First-principles data

| Crystal | Symmetry | Case | Method | Remark | Result |
|---|---|---|---|---|---|
| a-In-Zn-O (cation ratio In:Zn = 1:3) | - | Zn atom (bonded to 3 O; to 4 O without the defect; 2.76 Å from the defect) at interstitial H (charge -1; as a hydroxyl; nearest metals In at 2.4 Å, Zn at 2.5 Å, Zn at 2.6 Å, Zn at 2.8 Å and Zn at 2.9 Å) | r²SCAN | such values missed their lab check; a learned potential made the glass; it may ionize in a larger cell; metals trap two of the electrons, and in HSE06 such forms are almost never as stable as charge +1; includes a lasting rearrangement of the glass; the sign means little, as η is near 1 | C_Q(⁶⁷Zn) -20.0 MHz; quadrupolar asymmetry parameter ηQ 0.94 |
| clean TiN (100) facet | - | MoO2Cl2 adsorbed on a full inhibitor layer of diethyl sulfide (bound by Et2S → C2H5S* + C2H5*; 2.2 per nm²), less one molecule per cell,, 1.78 nm² cell | r²SCAN+rVV10 | not checked against measurements | molecular adsorption energy (negative if bound) -4.53 eV |
| diamond cubic Si | Fd-3m | Sn on Si's site next to interstitial H, net spin 0 μB at charge +1 and 1 μB at charge 0, in a metastable form at charge +1 | DD-r²SCAN | one charge is never the lowest (negative U); such values missed their lab check | PL FWHM (0 K, electron capture, initial charge +1) 0.10 eV |
| a single Ni adatom on Ru(0001), with a full layer of H in fcc hollows | - | - | transition-state theory on rev-vdW-DF2 with r²SCAN+rVV10's prefactor | the same calculation in r2SCAN+rVV10 missed its lab check on barriers | jump rate per path along the easiest diffusion direction at 25 °C 1e+06 s⁻¹; jump rate per path along the easiest diffusion direction at 100 °C 2e+07 s⁻¹; jump rate per path along the easiest diffusion direction at 250 °C 6.2e+08 s⁻¹; jump rate per path along the easiest diffusion direction at 400 °C 4.1e+09 s⁻¹ |